Simulation summary

Al₂B₃N₅ (space group No. 5), under biaxial strain of +1.5% in the (001) plane
functional: PET-OMAD-S (machine-learned potential)
energy relative to the unstrained cell: 5.861 meV/atom
mean in-plane stress, positive in tension: 8.186 GPa

Fe₂PtPd (space group No. 123), alternating spin-up and spin-down (100) planes
functional: DFT-PBE
density: 12.36 g/cm³
mean distance to the nearest neighbour: 2.676 Å

HgMg₂SeTe₂ (space group No. 119)
functional: DFT-PBE
bulk modulus: 37 GPa

MnRuO₃ (space group No. 161), under biaxial strain of +1% in the (0001) plane
functional: DFT-PBE
strain normal to the (0001) plane: -1.265 %

CrMoN₂ (space group No. 164), under biaxial strain of -2% in the (10-10) plane
functional: DFT-PBEsol
remark: doubtful
density of states within about 0.2 eV of the Fermi level: 0.653 states/eV per atom
mean Fermi velocity: 4.414 10⁵ m/s

Pb₂TiSnO₆ (space group No. 25)
functional: DFT-PBE
calculated band gap: 2.13 eV

otavite (cadmium carbonate) (space group No. 167), +4.5% (0001) biaxial strain, out-of-plane dimension fixed
functional: DFT-PBEsol
static dielectric constant: 12.1

ordered Hf₀.₂₅Zr₀.₂₅Ti₀.₅Si₂ (space group No. 38), under biaxial strain of +2% in the (001) plane
functional: DFT (r2SCAN)
longest distance from Ti to its first shell of neighbours: 2.792 Å
strain normal to the (001) plane: -1.440 %